crystal  system  functional  remark  result
O vacancy in the vicinity of the a-In₃GaZn₂O₈/a-Al₂O₃ interface  2.3 Å from interface 1 in a-In₃GaZn₂O₈, coordinated by 2 Ga and 1 Zn  HSE  one site in one model; a metastable level; the glass itself may hold the carrier; not converged with the cell's size; this method missed its lab check; includes rebonding  vertical level above valence band of amorphous In3GaZn2O8 (charge +1 to 0) 2.91 eV; relaxation energy after the vertical transition (charge +1 to 0) 0.85 eV; vertical level above valence band of amorphous In3GaZn2O8 (charge 0 to +1) 0.82 eV; relaxation energy after the vertical transition (charge 0 to +1) 1.25 eV; mass-weighted displacement ΔQ between the charge states (+1/0) 16.7 amu^½ Å
an O vacancy near the interface of amorphous HfO2 on amorphous In3GaZn2O8  2.9 Å into the amorphous In3GaZn2O8 from interface 1, at a site bonded to 2 Ga + 2 In  HSE  one site in one model; one charge is only metastable; the glass itself may hold the carrier; a charge may be bound only by the small cell; this method missed its lab check; includes rebonding  vertical level above valence band of amorphous In3GaZn2O8 (charge 0 to +1) 1.22 eV; relaxation energy after the vertical transition (charge 0 to +1) 1.11 eV; mass-weighted displacement ΔQ between the charge states (+1/0) 5.7 amu^½ Å